Crystal; Space group; Case; Functional; Average volume per atom [A^3/atom]
Mg2In3; R-3m, no. 166; biaxial ε∥ = -1.5%, (11-20) plane; r2SCAN; 23.4